r²SCAN predicts that Sc3Se2S2 (C2/m) has a shortest distance between two atoms of 2.619 Å.
r²SCAN gives SnPb2MgSe4 (C2/m, monoclinic) a shortest distance between two atoms of 2.809 Å.
GGA-PBEsol gives NiIrY2 (P2_1/m, monoclinic) a shortest distance between two atoms of 2.538 Å.
r²SCAN gives Al4Ni4CoTi (Cm, monoclinic) a shortest distance between two atoms of 2.430 Å.
r²SCAN gives Ru2Y3Ge4 (C2/m, monoclinic) a shortest distance between two atoms of 2.420 Å.
HSE gives GaCdCuS3 (Cm, monoclinic) a shortest distance between two atoms of 2.244 Å.
HSE gives K2S2O5 (P21/m) a shortest distance between two atoms of 1.465 Å.
r²SCAN predicts that Ni4Co2La3 (C2/m, monoclinic) has a shortest distance between two atoms of 2.271 Å.
HSE predicts that Li3Cs2Br5 (C2/m, monoclinic) has a shortest distance between two atoms of 2.475 Å.
HSE predicts that calcium pyrovanadate (C2/m, monoclinic) has a shortest distance between two atoms of 1.676 Å.
r²SCAN predicts that RuNb2Te4 (C2/m, monoclinic) has a shortest distance between two atoms of 2.652 Å.
r²SCAN predicts that W3Zr3N4 (C2, monoclinic) has a shortest distance between two atoms of 2.083 Å.